{"compound": "Nd-substituted, oxygen-deficient TiO2 (α-PbO2 type, 2 Ti replaced and 1 O removed per 12 f.u.)", "system": "space group P1, fully optimized lattice, most stable atomic arrangement found", "method": "HSE06 on r²SCAN+rVV10 geometries", "remark": "not checked against measurements; the α-PbO2-type cell is partly reconstructed; the α-PbO2-type cell's phonons weren't tested; 4f levels left out", "computed band gap [eV]": 4.08}
{"compound": "layered hexagonal (held flat) GaN with Sc on 25% of the cation sites", "system": "clamped to the wurtzite phase's (0001) plane at +3% biaxial strain, one quasi-random Ga36Sc12N48 cell", "method": "HSE06 on r²SCAN+rVV10 geometries", "remark": "this method missed its lab check", "computed band gap (counting any defect levels) [eV]": 2.90}
{"compound": "layered Al-doped Pca2₁ HfO2, Al on 12.5% of cation sites filling adjacent cation planes ⊥ b in turn, with compensating vacancies on 3.12% of O sites", "system": "σ = 0, Hf28Al4O62 supercell", "method": "r2SCAN", "remark": "not checked against measurements", "computed band gap (counting any defect levels) [eV]": 4.55}
{"compound": "zinc blende Al0.75Sc0.25N with Y on 2.08% of the cation sites", "system": "stress-free, one quasi-random Al35Sc12YN48 cell", "method": "HSE06 on r²SCAN+rVV10 geometries", "remark": "this method missed its lab check", "computed band gap (counting any defect levels) [eV]": 4.00}